First-principles data

fluorite-type CoSi2 in Fm-3m, Ge substituting for Si, 1 in 16 by DFT (PBEsol) -> lattice constant a 5.329 angstrom, ⟨dNN⟩ (dopant site, 4-fold coordination) 2.335 angstrom, relative change in volume per atom 0.887 %
LuLa2Cs3S6 in C2/m by DFT (PBEsol) (remark: doubtful) -> electron band mass 0.53 mₑ
CsSrCl3 in Cmcm by mBJ -> electron band mass 0.94 mₑ
Al3ScO6 in R3, Va_Al^{0} (site 2 of 3), 40-site supercell by DFT (PBE) -> total spin moment per cell 3 Bohr magnetons, maximum atom-resolved spin moment 0.238 Bohr magnetons
H2Cd2O2BrCl in P3m1, S_Br, 25% S substitution by hybrid DFT (HSE06) (remark: doubtful) -> total spin moment per cell 1 Bohr magnetons, maximum atom-resolved spin moment 0.538 Bohr magnetons
C in R-3m, sheet, 5 layers by rev-vdW-DF2 -> energy of cleavage 0.4 J/m^2
TiTaGe2Si2 in F222 by PET-MAD-S 1.6 (machine-learned potential) -> mean atomic volume 15 Å³/atom
L21 SnMgNi2 by DFT (PBEsol) -> N(E) within ~0.4 eV of EF 0.538 states/eV per atom
GeSc2TeS3 in Imm2 by DFT-LDA -> average distance d_avg from S to the 4 nearest atoms 2.633 angstrom
Pb3GeSn2 (010) surface in Imm2, t_film = 20.9 Å by DFT (r2SCAN) -> N(E) within ~0.2 eV of EF 0.205 states/eV per atom
BiSbTe3 in P2/m by PET-OMat-S+D3(BJ) (machine-learned potential) -> VRH shear modulus G 16.42 GPa, Hill Young's modulus EH 42.77 GPa, νH 0.302
C14 Os2Sc, Zr_Sc, 8.33% Zr substitution by DFT (r2SCAN) -> N(E) within ~0.4 eV of EF 0.855 states/eV per atom
ordered Ga0.8Al0.2As (11-20) surface in Cm, t_film = 4.0 Å by HSE06@PBE -> computed lowest direct bandgap 2.505 eV; vs observed: Ga0.8Al0.2As (alloy, F-43m): band gap = 1.7 eV (film, host layers of quantum well solar cell)
W2AgYO8 in C2/m by PBE0 -> computed VBM–CBM gap 5.2 eV
Al6CoIr5 (010) surface in Cmmm, t_film = 19.1 Å by PET-OMat-S (machine-learned potential) -> γ_surf 1.8 J/m^2
B82-Zr2Al in P63/mmc, (11-20) surface, 4.9 Å film by PET-OMat-S (machine-learned potential) -> γ_surf 1.5 J/m^2
ordered Ta0.5Nb0.5Al3 in C2/m, Ta_Al^{0} (next to 8 Al, 2 Nb and 2 Ta), relative to the pure elements, supercell of 24 atoms by DFT (PBEsol) -> E_form 1.3 eV
ZrSc5VTe2 in Amm2 by PET-MAD-S 1.6 (machine-learned potential) -> vt (polycrystal) 2.649 km/s, Debye characteristic temperature from elastic data 310.6 K
glaserite K3NaS2O8, Rb dopant on a K site (20-fold site), site fraction 1/9 by DFT (PBEsol) -> computed maximum bandgap in the neighbourhood of the Fermi energy 5.445 eV, computed E_LUMO − E_HOMO 5.445 eV
hawleyite (cadmium sulfide) by PBE+D3(BJ) -> computed lowest direct bandgap 1.019 eV; vs observed: band gap = 2.42 eV (sphalerite, 298 K)
GeBi3SbTe7 in P3m1 by DFT-LDA -> computed E_LUMO − E_HOMO 0.169 eV, computed maximum bandgap in the neighbourhood of the Fermi energy 0.428 eV
HfPbS3 in Pnma by hybrid DFT (HSE06) -> computed VBM–CBM gap 2.3 eV
PbPd2Lu2 (100) surface in P4/mbm, t_film = 11.5 Å by DFT-LDA -> work function φ 3.6 eV
ordered GaSe0.75S0.25 in P3m1, Pb_Ga (site 3 of 4), 6.25% Pb substitution by PBE+D3(BJ) (remark: doubtful: the moment doesn't fit the electron count, so bands are partly filled on this k-mesh) -> total spin moment per cell 0.556 Bohr magnetons, maximum atom-resolved spin moment 0.070 Bohr magnetons